With one-shot HSE06 on r²SCAN+rVV10 orbitals and geometries, we obtain for an isolated slab with 6 metal-atom layers built from bulk ferroelectric Pca21 Hf0.5Zr0.5O2 in the (100) orientation (polar axis c, Hf and Zr in alternate planes, 1×2 cell, bare, doped with 1 Y for Hf and 1 interstitial H per 51 Å² cell, dopants in the second cation layer at the face with the lower vacuum level before doping) (remark: not checked against measurements; includes a move of the H to the surface) an Y solution energy with bixbyite Y2O3 and H2O as sources and monoclinic HfO2 as sink of -0.810 eV per Y.